* ZrF4 in amorphous form, reaction Zr(C2H5)3* + F* + Zn(C2H5)2(g) → Zr(C2H5)4* + ZnF(C2H5)(g) at a top Zr atom (originally bonded to 6 F), cell area 1.39 nm²: ωB97M-V//r2SCAN+rVV10 (remark: not checked against measurements; one site of one small amorphous model) reaction energy of ligand uptake 1.81 eV
* surface-fluorinated monoclinic ZrO2(-111) (F coverage: 18.0 atoms/nm²), reaction Zr* + F* + Sn(acac)2(g) → Zr(acac)* + SnF(acac)(g) at a top Zr atom (originally bonded to 6 F; already out on the surface, 6.4 Å from its lattice site), surface: rebuilt, cell area: 1.33 nm²: r2SCAN+rVV10 (remark: not checked against measurements; includes a rearrangement of the surface; the surface has many rebuilt forms, and lower ones may exist; the surface is metastable, as it has a lower form) reaction energy of ligand uptake -1.12 eV
* α-AlF3(01-12) at its sixfold site, reaction Al(Me2amd)2* + F* + H(Me2amd)(g) → Al(Me2amd)3* + HF(g) (Me2amd = N,N'-dimethylacetamidinate) at a top Al atom (originally bonded to 6 F), 1.92 nm² cell: r2SCAN+rVV10 (remark: not checked against measurements; a state may be metastable) reaction energy of ligand uptake 1.49 eV
* GaF3(01-12) with one added GaF3 unit, reaction Ga(OCH3)2* + F* + Si(CH3)3(OCH3)(g) → Ga(OCH3)3* + SiF(CH3)3(g) at the added Ga atom (originally bonded to 6 F), 2.01 nm² cell: rev-vdW-DF2//r2SCAN+rVV10 (remark: not checked against measurements) reaction energy of ligand uptake -0.66 eV